First-principles data

1. Mg3Zn2S2SeTe2 [Cm, No. 8]: hybrid DFT (HSE06) (remark: doubtful: it includes the strain energy of another functional's geometry) Zn5S2SeTe2–Mg5S2SeTe2 mixing energy (Cm endmembers as reference) 36.72 meV per atom